Calculated properties

| compound | space group | functional | result | experiment |
|---|---|---|---|---|
| BiAsTe3 | R3m, No. 160 | HSE06+D3 | magnetic moment 0.00 μB/atom | - |
| Sn2BeMgP4 | I-4, No. 82 | strained cells' stresses (r2SCAN) | longitudinal modulus, as AMSET was given it 123 GPa | - |
| orthorhombic SiS2 | Ibam, No. 72 | HSE06+D3 | formation energy -0.74 eV/atom | formation enthalpy -250.6 kJ/mol (298 K) |
| B2AsP | P-4m2 | r2SCAN | Debye mean of the sound speeds 6.63 km/s; highest sound speed in any direction 9.64 km/s; lowest sound speed in any direction 5.49 km/s; acoustic impedance of a polycrystal 38.9 MRayl; least lattice thermal conductivity at 300 K by Cahill's model 1.51 W/(m K) | - |